DFT results

[r²SCAN] tetragonal O6PbSrTa2 (No. 123), +1.5% biaxial strain in the (110) plane, other dimensions held (remark: doubtful): strain-induced change in total energy = 7.923 meV per atom
[LDA] Mo (Im-3m): ρ_calc = 10.54 g cm⁻³, ⟨d_NN⟩ = 2.698 Å, length of lattice vector a = 3.116 Å, ⟨d⟩ from the Mo site to its 8 NNs = 2.698 Å [measured: density = 10.2 g/cm³ (bc cubic, 293 K), a = 3.147 Å (powder, 298 K, X-ray diffraction)]